r2SCAN meta-GGA predicts that Cs4PtAu2 [I-42d] has a calculated density of 6.34 g/cm3 and a cohesive energy (E_coh) of 2.42 eV/atom.
HSE06 hybrid DFT predicts that Fe3ScO6 [C2/c] has a calculated density of 4.55 g/cm3 and an energy relative to competing phases of 54 meV atom⁻¹.
r2SCAN+U gives Zn3FeO4 [P-4m2] a calculated density of 5.48 g/cm3 and an energy relative to competing phases of 30 meV atom⁻¹.
r2SCAN meta-GGA predicts that Zr3Ta14Mn13 [P4/mmm] has a calculated density of 12.86 g/cm3, an energy relative to competing phases of 23 meV atom⁻¹, a cohesive energy (E_coh) of 5.77 eV/atom and a total density of states (TDOS) at E_F of 0.37 per eV per atom.
r2SCAN meta-GGA predicts that ScHf2TiFe4Sn4 [Pm] has a calculated density of 8.74 g/cm3, an energy relative to competing phases of 95 meV atom⁻¹, a cohesive energy (E_coh) of 4.65 eV/atom and a total density of states (TDOS) at E_F of 0.36 per eV per atom.
r2SCAN meta-GGA gives Co4Zn [I4/m] a calculated density of 8.89 g/cm3, a cohesive energy (E_coh) of 4.04 eV/atom and a total density of states (TDOS) at E_F of 0.617 per eV per atom.
r2SCAN+rVV10 gives Ru3Se5F2 [P2_1] a calculated density of 6.99 g/cm3, an energy relative to competing phases of 54 meV atom⁻¹ and a cohesive energy (E_coh) of 4.38 eV/atom.
r2SCAN meta-GGA predicts that Co2HfGe [Fm-3m] has a calculated density of 11.36 g/cm3, a cohesive energy (E_coh) of 5.36 eV/atom and a total density of states (TDOS) at E_F of 0.17 per eV per atom.
r2SCAN+U gives Bi3FeO6 [Cmc2_1] a calculated density of 8.38 g/cm3 and an energy relative to competing phases of 70 meV atom⁻¹.
r2SCAN meta-GGA predicts that LaCmAu2 [C2/m] has a calculated density of 12.26 g/cm3, an energy relative to competing phases of 9 meV atom⁻¹, a cohesive energy (E_coh) of 4.49 eV/atom and a total density of states (TDOS) at E_F of 0.59 per eV per atom.
r2SCAN+rVV10 gives ordered In0.5Al0.5Bi [Pccm] a calculated density of 7.70 g/cm3, an energy relative to competing phases of 69 meV atom⁻¹, a cohesive energy (E_coh) of 2.82 eV/atom and a total density of states (TDOS) at E_F of 0.21 per eV per atom.
r2SCAN meta-GGA gives MgSi5 [P2_1/m] a calculated density of 2.30 g/cm3, an energy relative to competing phases of 74 meV atom⁻¹, a cohesive energy (E_coh) of 4.15 eV/atom and a total density of states (TDOS) at E_F of 0.09 per eV per atom.
r2SCAN meta-GGA gives ScCr2Zn [Pmma] a calculated density of 5.62 g/cm3, an energy relative to competing phases of 106 meV atom⁻¹, a cohesive energy (E_coh) of 3.22 eV/atom and a total density of states (TDOS) at E_F of 0.50 per eV per atom.
r2SCAN+rVV10 predicts that Y2SnSe4 [R-3m] has a calculated density of 5.16 g/cm3, an energy relative to competing phases of 96 meV atom⁻¹ and a cohesive energy (E_coh) of 4.89 eV/atom.
r2SCAN meta-GGA predicts that Hf3WN6 [P-31c] has a calculated density of 10.77 g/cm3, an energy relative to competing phases of 155 meV atom⁻¹ and a cohesive energy (E_coh) of 6.90 eV/atom.
r2SCAN meta-GGA predicts that CrSi3 [C2/m] has a calculated density of 4.16 g/cm3, an energy relative to competing phases of 104 meV atom⁻¹, a cohesive energy (E_coh) of 4.47 eV/atom and a total density of states (TDOS) at E_F of 0.11 per eV per atom.
r2SCAN meta-GGA predicts that ZrB [Cmcm] has a calculated density of 6.26 g/cm3, a cohesive energy (E_coh) of 6.67 eV/atom and a total density of states (TDOS) at E_F of 0.569 per eV per atom. Measurements on ZrB (NaCl type, Fm-3m) find a density of 6.5 g/cm³.
r2SCAN meta-GGA gives Fe2Al5Ge3 [Amm2] a calculated density of 4.67 g/cm3, an energy relative to competing phases of 57 meV atom⁻¹, a cohesive energy (E_coh) of 4.00 eV/atom and a total density of states (TDOS) at E_F of 0.10 per eV per atom.
r2SCAN+rVV10 predicts that ScTi3Sb4 [R-3m] has a calculated density of 6.20 g/cm3, an energy relative to competing phases of 83 meV atom⁻¹, a cohesive energy (E_coh) of 4.40 eV/atom and a total density of states (TDOS) at E_F of 0.58 per eV per atom.
r2SCAN+rVV10 predicts that Co3TiS5 [P-3m1] has a calculated density of 4.72 g/cm3, an energy relative to competing phases of 33 meV atom⁻¹, a cohesive energy (E_coh) of 4.75 eV/atom and a total density of states (TDOS) at E_F of 0.30 per eV per atom.
r2SCAN+rVV10 predicts that K18BiP5 [Cm] has a calculated density of 2.07 g/cm3, an energy relative to competing phases of 8 meV atom⁻¹ and a cohesive energy (E_coh) of 1.92 eV/atom.
r2SCAN meta-GGA gives MnCoIr2 [P4/mmm] a calculated density of 15.63 g/cm3, an energy relative to competing phases of 96 meV atom⁻¹, a cohesive energy (E_coh) of 5.70 eV/atom and a total density of states (TDOS) at E_F of 0.74 per eV per atom.
r2SCAN meta-GGA gives UNb3 [R-3m] a calculated density of 11.51 g/cm3, an energy relative to competing phases of 6 meV atom⁻¹, a cohesive energy (E_coh) of 6.19 eV/atom and a total density of states (TDOS) at E_F of 1.38 per eV per atom.
r2SCAN meta-GGA gives Mn2PtAl [Pnma] a calculated density of 9.61 g/cm3, an energy relative to competing phases of 2 meV atom⁻¹, a cohesive energy (E_coh) of 4.56 eV/atom and a total density of states (TDOS) at E_F of 0.42 per eV per atom.